Task: estimate the DFT-r2SCAN result for AlMnTi (#74).
Answer: density 4.68 g/cm³, energy above competing phases 41 meV/atom, cohesive energy 4.15 eV/atom and states at Fermi level 0.76 per eV per atom

Q: What does DFT-r2SCAN give for TiNiN2 (#122)?
A: The density is 4.95 g/cm³, the energy above competing phases is 242 meV/atom, the cohesive energy is 5.48 eV/atom and the states at Fermi level is 0.32 per eV per atom.